First-principles data

A v_O× center (site 4 of 4) in CuO₇P₂Pd (C2) (33 atoms per supercell, pure elements as reference) was studied in vdW-DF-cx (remark: not the ground state; doubtful: it includes the strain energy of another functional's geometry), where its formation energy equals 2.74 eV.
A neutral W vacancy (next to 5 S and 1 Se) in W2V2S7Se (Cm) (24-atom cell, from the pure elements) was studied in r2SCAN (remark: doubtful: it includes the strain energy of another functional's geometry), where its formation energy equals 5.69 eV.
Within r²SCAN+D3(BJ), a neutral I vacancy in ZrCl2I2 (P2/c) (30-atom cell, from the pure elements) is found to have a formation energy of 2.45 eV.
A v_O× center (next to 2 Zr) in Ba₂O₆SnZr (P4/mmm) (30 atoms per supercell, pure elements as reference) was studied in PBEsol, where its formation energy equals 6.68 eV.
Within r2SCAN, a v_Se× center (site 1 of 2) in ordered ZnS₀.₇₅Se₀.₂₅ (Cm) (32 atoms per supercell, pure elements as reference) is found to have a formation energy of 3.65 eV.
Within r2SCAN, a v_Fe× center (11-fold site) in BFeNi (Pmma) (36 atoms per supercell, pure elements as reference) is found to have a formation energy of 1.56 eV.
Within HSE06, a neutral Mg-on-Cd antisite (site 5 of 6) in MgCd6Se6Te (R3m) (42-atom cell, from the pure elements) (remark: doubtful: it includes the strain energy of another functional's geometry) is found to have a formation energy of -1.30 eV.
Within PET-OMAD-S (machine-learned potential), an Au_La× center in Al₄Au₃La₂Pt (P-4m2) (30 atoms per supercell, pure elements as reference) is found to have a formation energy of 3.04 eV.
A neutral Sb vacancy in Sn3Sb2As (I4/mmm) (30-atom cell, from the pure elements) was studied in PBEsol, where its formation energy equals 0.88 eV.
A Sc_Zr× center in CuSc₄Zr (P4/mmm) (24 atoms per supercell, pure elements as reference) was studied in SevenNet-l3i5 (machine-learned potential), where its formation energy equals 0.06 eV.
Within MS1, a neutral Al-on-Se antisite in CuAlSe2 (P42/m) (32-atom cell, from the pure elements) (remark: doubtful: it includes the strain energy of another functional's geometry) is found to have a formation energy of 3.28 eV.
Within PET-OMat-S (machine-learned potential), a Va_Fe× center (site 3 of 3) in Fe₃Pt₃V₂ (Pmmm) (32 atoms per supercell, pure elements as reference) is found to have a formation energy of 1.51 eV.